DFT results

formula; symmetry; case; method; result
monoclinic Ba2Ge2Bi; No. 11; -; r²SCAN; mean atomic volume 34.7 Å³ per atom
MnFeSi; Pnma; (101) surface; r²SCAN; work function 4.29 eV
tetragonal CsRbCu4F12 (100); No. 119; -; r²SCAN+rVV10; work function 7.25 eV
tetragonal YMo2N5; No. 90; -; r²SCAN; "density 4.50 g/cm³; signed distance to the hull of all other phases (positive above) 119 meV per atom; atomisation energy per atom 5.66 eV atom⁻¹"